Computed values

Σ17 (410)/[001] symmetric tilt GB in a bcc Ta bicrystal
functional: r2SCAN
radius of the largest interstitial hole, to the nearest nucleus: 2.31 Å